Computed values

c-Si, Te_Si–Se_Si center, charge +1, spin 1/2, about C3v symmetry, nucleus: Si with 4 Si at 2.36 Å, 5.81 Å from the atom with the most spin, mean of 6 alike | hybrid DFT (HSE06) (remark: probably depends on the cell's size; sensitive to the k-mesh; the isotropic part lacks core polarization) | Si-29 contact hyperfine constant: -17.1 MHz | anisotropic ²⁹Si hyperfine constant b (A∥ = a + 2b): -0.45 MHz
α-cristobalite SiO2(101) surface with 4.9 single silanol groups/nm², reaction O-SnI3* + H2O → O-SnI2(OH)* + HI (co-reactant's ligand exchange; following O-H* + SnI4 → O-SnI3* + HI; the grafted Sn is bonded to one O of the surface), periodic cell with a 1.63 nm² cross section | r2SCAN+rVV10 | difference in surface-normal dipole per cell, reacted surface without any gaseous product minus the step's starting surface (positive towards the vacuum): -0.07 e Å
V_O+H defect, one H occupying the O vacancy, in amorphous In2O3 (cells of 150 atoms), site-averaged value | DFT (r2SCAN) (remark: a learned potential made the glass; not checked against measurements; only 5 of 12 sites gave a value; in r2SCAN it would probably ionise first at some sites) | ΔE‡ of the lowest-barrier hop from H on metal to hydroxyl, defect charge +1: 1.03 eV
4H-SiC [P63mc, hexagonal], P_Si–Be_Si center, 4H polytype, charge -1, on the Si site with 4 C at 1.88 to 1.89 Å and the Si site with 4 C at 1.89 to 1.90 Å, atom: Be with 4 C at 1.87 to 1.97 Å, part of the defect | DFT (r2SCAN) | ground-state Bader charge of Be: 1.64 e
α-Al2O3 [R-3c], Ca on Al's site next to Ge on Al's site, charge +1, spin 1/2, about C1 symmetry, nucleus: O with 3 Al at 1.86 to 1.94 Å, 1 O at 2.12 Å and 1 Ca at 2.14 Å, 2.12 Å from the atom with the most spin | hybrid DFT (HSE06) | ¹⁷O principal hyperfine coupling constant (smallest in magnitude): 1.12 MHz | principal component of A(¹⁷O) with the second-largest magnitude: 1.67 MHz | principal component of A(¹⁷O) with the largest absolute value: -214 MHz | core-polarisation term of the isotropic ¹⁷O HFCC: 59.9 MHz
(0001)-oriented wurtzite AlN between shorted (111)-oriented platinum electrodes, 8 cation planes thick, fcc Pt strained to fit the film, abrupt single-domain model, with 2/3 N added for each outermost cation at its top interface, polarized toward the top interface | r2SCAN+rVV10 (remark: not checked against measurements) | mean out-of-plane polar cation–anion off-centring in the bulk material: 0.59 Å
alpha-Ga2O3, point defect Zn_i, charge +2, defect conc. 1E20 cm-3, w/o free-carrier scattering | PBEsol (partly with r2SCAN force constants) + T-matrix and Boltzmann transport (remark: the same calculation in r2SCAN missed its lab check on dopants that give free carriers; the defect's scattering is probably a little low) | mean defect-induced phonon scattering rate at 1.5 THz: 6.3 ns⁻¹ | mean defect-induced phonon scattering rate at 2 THz: 23 ns⁻¹ | mean defect-induced phonon scattering rate at 3 THz: 200 ns⁻¹ | mean defect-induced phonon scattering rate at 4 THz: 120 ns⁻¹ | mean defect-induced phonon scattering rate at 6 THz: 130 ns⁻¹ | mean defect-induced phonon scattering rate at 8 THz: 170 ns⁻¹
HfZrO4 [Pc], La on Hf's site next to Y on Zr's site, polar orthorhombic phase, Hf and Zr in alternate (001) planes, charge -1, spin 1/2, about C1 symmetry, nucleus: La with 8 O at 2.22 to 3.07 Å, part of the defect, 4.71 Å from the atom with the most spin | hybrid DFT (HSE06) (remark: this charge is never the stable one; the defect's images may have set the spin's place; the isotropic part lacks core polarization) | principal ¹³⁹La hyperfine coupling of smallest magnitude: 10.9 MHz | lanthanum-139 principal hyperfine constant A_2 (second largest in magnitude): 11.1 MHz | eigenvalue of the ¹³⁹La hyperfine interaction tensor with the largest absolute value: 66.1 MHz
bare GaN(10-10) surface, ordered monolayer of the phosphonic acid C6H2F5O3P (R-PO(OH)2 → RPO3H* + H*, R = pentafluorophenyl, H* on a surface anion), Γ = 2.43 molecules nm⁻², 2/cell | rev-vdW-DF2 (remark: this kind of calculation missed its lab check; protons moved, so the layer isn't quite the equation's product) | film thickness from the topmost atom of the uncoated substrate to the topmost atom of the monolayer, ignoring hydrogen: 7.6 Å
amorphous indium-zinc oxide (2:1 In:Zn), In atom (bonded to 5 O at 2.05 to 2.27 Å), pristine structure from quench run 3 | LAK on r2SCAN geometries (remark: such values missed their lab check, which had only other elements; a learned potential made the glass) | ¹¹⁵In C_Q: -209 MHz
bare Cu(111) facet, reaction C5H5* + H* → CpH (ligand's removal by adsorbed hydrogen; following CpH → C5H5* + H*), 0.88 nm² slab cell | rev-vdW-DF2//r2SCAN+rVV10 (remark: not checked against measurements) | ΔE_rxn (separated products): 0.94 eV | reaction energy to the adsorbed products, before desorption: 0.39 eV | E_des (product): 0.54 eV
O_i defect in amorphous In-Ga-Zn oxide, cation ratio In:Ga:Zn = 3:1:1, E_F = E_CBM, μ = ½E(O2) | HSE06 (relaxed in HSE06) (remark: a learned potential made the glass; not checked against measurements, and a related check on crystals missed) | standard deviation of the formation energy over sites, charge state 0: 0.23 eV
amorphous InGaZnO4 with 6.9 OH per nm², loss peak (mostly the O-H stretch of hydrogen-bonded OH bonded to In and Zr) in the infrared difference spectrum (after less before, reacting groups only, field normal to the surface, 20 cm-1 line width) of the step O-ZrCl3* + H2O → O-ZrCl2(OH)* + HCl (earlier: ZrCl4 binds at O-H and loses Cl as HCl), 1.2 nm² cell | r2SCAN+rVV10 (remark: such values missed their lab check in r2SCAN+rVV10; one small patch, and a learned potential made the glass; other bonds also changed, which the equation doesn't show; the product may have lower forms) | vibrational frequency in the harmonic approximation: 2515 cm⁻¹
zircon-type HfSiO4, point defect Sn_Hf, net spin moment: 1 μB for charge +1, 0 μB for charge 0 | HISS (remark: from an extrapolated curve; such values missed their lab check) | Franck–Condon relaxation energy in charge state +1 after a vertical transition from charge state 0: 1.37 eV | Huang–Rhys factor for lattice relaxation after the charge-state change 0 → +1, evaluated in charge state +1: 38
the gas-phase protolysis WH(O)F3 + H2 → WH2(O)F2 + HF | ωB97X-D3(BJ) | reaction entropy ΔS_r (298 K, 1 bar): 27.1 J/(mol K) | zero-point energy correction to the reaction enthalpy: 12.1 kJ mol⁻¹
the reaction CH3CH(CH3)NH* → CH3CH(CH3)N* + H* on Al-terminated NiAl(100) | harmonic transition-state theory on r2SCAN+rVV10//rev-vdW-DF2 (remark: the same calculation in rev-vdW-DF2 missed its lab check on barriers) | log₁₀ of the forward rate constant k_f (s⁻¹) at 200 °C: 1.3 | log₁₀ of the forward rate constant k_f (s⁻¹) at 300 °C: 3.4 | log₁₀ of the forward rate constant k_f (s⁻¹) at 400 °C: 4.9 | base-10 logarithm of the per-site reverse rate constant in s⁻¹ at 300 °C and unit coverages: 4.7
rutile-type TiO2 with 2 substitutional La on the Ti sublattice and 1 vacancy on the O sublattice per 8-formula-unit cell, minimum-energy arrangement among those tried, (110) film, biaxial in-plane strain = 0%, P1, ideal rutile coordinate system with a ≤ b | r2SCAN+rVV10 (remark: this method missed its lab check; the rutile cell is partly reconstructed; for one orientation of the dopants; r2SCAN+rVV10 missed a lab check of how strain shifts anatase's soft mode; undoped rutile TiO2 comes out much too soft) | polar soft-mode frequency ω_SM along c: 208 cm⁻¹ | soft-mode fraction of the ionic dielectric tensor component ε_ion,cc: 0.12
Se_S in a puckered SnS single layer without substrate | r2SCAN+rVV10 (remark: a lower bound, as the guest's own compounds aren't counted; not checked against measurements) | E^f[D^0] at the Sn-rich limit, with solid Se as the Se reservoir: -0.62 eV | E^f[D^0] at the S-rich limit, with solid Se as the Se reservoir: 0.15 eV
6-cation-layer free-standing (10-10) slab of hexagonal wurtzite ZnO (P63mc), bare 2×1 supercell of 34 Å² with 1 Ca substituting for Zn, dopants in cation layer 2 from the surface | PBEsol on r2SCAN+rVV10 geometries (remark: the same calculation in r2SCAN+rVV10 missed its lab check) | Ca segregation energy relative to the film centre, negative when favourable: 0.009 eV per Ca
Ir(111) with no preadsorbed species, band of the antisymmetric deformation of CH3 bonded to Si (6 modes per cell) at the reacting site after the step SiHMe3 → SiMe3* + H*, lateral cell size 1.0 nm² | rev-vdW-DF2 (remark: such values missed their lab check in r2SCAN+rVV10; the product may have lower forms) | intensity-weighted mean harmonic frequency: 1390 cm⁻¹
bare (110)-oriented tantalum surface, ordered monolayer of the thiol C7H8S (R-SH → RS* + ½ H2, R = benzyl), Γ = 3.72 molecules nm⁻², 2/cell | r2SCAN+rVV10 on rev-vdW-DF2 geometries (remark: this kind of calculation missed its lab check; such changes were mostly too negative; a ring has leant over, and binds through its carbons) | work-function modification Δϕ due to the coating: -2.06 eV
bare (111)-oriented aluminum surface, surface Al atom (bonded to 8 Al, and to Co of the adsorbate; 0.2 Å above the adsorbate-free surface's top heavy atom; one of 2 alike) beside the adsorbed product of the step CCTBA → CO* + C11H10Co2O5* (CCTBA dissociates at its Co-C bond), θ = 0.91 nm⁻² | RPBE ΔSCF on r2SCAN+rVV10 geometries (remark: its lab check passed, but had no case like this; the product may have lower forms) | E_B(Al 2p3/2) (E_F = 0, calibrated to one experimental line): 72.86 eV | ΔBE(Al 2p3/2) vs. the substrate peak: 0.21 eV
F-terminated m-HfO2(-111) (18.3 F nm⁻²), C atom (bonded to 2 O and C) of intact adsorbed EtCOOH, θ = 0.76 nm⁻² | r2SCAN ΔSCF on r2SCAN+rVV10 geometries (remark: its lab check passed, but had no case like this; the surface is metastable, as it has a lower form; a bond of the surface opens; less sure, as electrons probably drifted into a level that the hole pulls down) | binding energy E_b of the carbon 1s level with respect to the vacuum level of the surface without adsorbates (calibrated to one measured line): 296.03 eV
bare (111)-oriented palladium surface, Si atom (in ClSi; bonded to Cl, and to 3 Pd of the surface) of reacted Si2Cl6 (split into Cl3Si (on Pd), 2 × Cl (on Pd) and ClSi (on Pd)), θ = 0.95 nm⁻² | r2SCAN ΔSCF on r2SCAN+rVV10 geometries (remark: not checked against measurements; other products may be lower) | Si 2p3/2 binding energy shift with respect to Si bound to 3 Cl and another Si in gaseous Si2Cl6 (adsorbate-free surface's work function added): -3.90 eV | silicon 2p3/2 binding energy shift excluding final-state relaxation (measured from Si with 3 Cl and one Si as bonded neighbours in Si2Cl6 vapour, aligned to the vacuum level by adding the adsorbate-free work function): -0.94 eV | screening contribution to the Si 2p3/2 binding energy shift with respect to Si bound to 3 Cl and Si in gaseous Si2Cl6 (adsorbate-free surface work function added): -2.96 eV
(Mg, Hf)-codoped Al0.75Sc0.25N in the rocksalt structure (4.17% and 4.17% of cation sites, respectively), zero external stress, random alloy modelled by one Al32Sc12Hf2Mg2N48 SQS | r2SCAN+rVV10 | average AIM (Bader) charge of Al: 2.52 e | average AIM (Bader) charge of Sc: 1.89 e | average AIM (Bader) charge of Mg: 1.71 e | average AIM (Bader) charge of Hf: 2.42 e | average AIM (Bader) charge of N: -2.33 e
monoclinic ZrO2 [P21/c, monoclinic], N_O–F_O center, charge +1, spin 1/2, on the O site with 3 Zr at a mean 2.09 Å and the O site with 3 Zr at a mean 2.09 Å, about C1 symmetry, nucleus: Zr with 5 O at 2.04 to 2.23 Å, 1 F at 2.20 Å and 1 N at 2.20 Å, 2.2 Å from the atom with the most spin | DD-PBE0 on HSE06 geometries (remark: this charge is never the stable one; the isotropic part lacks core polarization) | axial hyperfine parameter b of ⁹¹Zr (defined by A∥ = a + 2b): 0.53 MHz
bare In0.5Ga0.5As(110) surface, F atom (in F3S, which has no bond to the surface; bonded to S; F-S 1.58 Å) of reacted SF6 (split into F3S (with no bond to the surface), F (on In), F (on As) and F (on Ga)), θ = 0.69 nm⁻² | r2SCAN+rVV10 (remark: the alloy is an ordered stand-in; other products may be lower) | perpendicular height above the outermost heavy atom of the adsorbate-free substrate: 3.3 Å
NiSi2 [Fm-3m], La on Ni's site, rich limits set by the pure elements or spontaneous vacancies, ignoring other compounds | RPBE on r2SCAN geometries (remark: not checked against measurements) | dissolution energy of La from bulk La (Ni-rich): 5.02 eV | dissolution energy of La from bulk La (Si-rich): 4.08 eV
BN [F-43m, cubic], point defect Au_B | DD-RSH-CAM | lower end of the stable charge-state range: -2 e
reconstructed clean β-Si3N4(0001), one impact of a neutral 75 eV Ar atom, normal incidence, aim offset 0.1 Å from the highest Si atom, miss distances 0.10 Å from Si 0.6 Å under the top and 1.66 Å from N at the top, slab 0 K, depth below the host's highest atom, negative above | r2SCAN molecular dynamics (remark: one trajectory, not a mean) | total kinetic energy of the slab atoms after 34.6 fs: 40.99 eV | total kinetic energy of the slab atoms after 61 fs: 16.27 eV | total kinetic energy of the slab atoms after 84.7 fs: 12.18 eV | total kinetic energy of the slab atoms after 108.2 fs: 14.99 eV | total kinetic energy of the slab atoms after 130.5 fs: 14.39 eV | total kinetic energy of the slab atoms after 171.8 fs: 14.73 eV
w-ZnS:Ca with Ca at 25% of cation sites, zero stress, single Zn36Ca12S48 SQS, homogeneous polarization switching via the nonpolar h-BN-like phase | DFT (LDA) (remark: not checked against measurements) | switching barrier E_b: 197.7 meV per formula unit | reaction energy of polarization switching, E_final − E_initial, without dopant rearrangement: 7.6 meV per formula unit | half of the polarisation reversal 2P_s along the c-axis: 55.9 μC/cm2
the reaction Ru(CH3)Cp(CO)2* → Ru(CH2)Cp(CO)2* + H* on Ru(0001) precovered with 10.1 O per nm², 1.59 nm² cell | harmonic transition-state theory on optB88-vdW//rev-vdW-DF2 (remark: the same calculation in rev-vdW-DF2 missed its lab check on clean surfaces' barriers; any barrier to entering the layer is left out; may be too fast, as any rise to the separated fragments isn't counted) | log10 of the reactive sticking coefficient at 300 °C, neglecting site blocking by the layer: -5.8